formula	space group	method	real permittivity ε′ at 633 nm	imaginary dielectric function ε2(633 nm)
Y₂Rh₃In	P-3m1	r2SCAN meta-GGA	-4.0	13